[DFT (r2SCAN)] Dy3O4Br (space group #63): electron effective mass along a = 0.33 m0, m_e* along c = 0.45 m0, m_e* along b = 0.56 m0
[r2SCAN+rVV10] Rb3AcO3 (space group #74): m_e* along c = 0.42 m0, electron effective mass along a = 0.50 m0, m_e* along b = 0.51 m0